formula; case; functional; interatomic distance R(Si-Br) of the incipient bond [angstrom]; Mayer's bond order for the nascent silicon-bromine bond
TS of the ligand exchange SiBr4(g) + SiCl4(g) → SiBr3Cl(g) + SiBrCl3(g); on the singlet potential energy surface; ωB97X-D3(BJ); 2.37; 0.79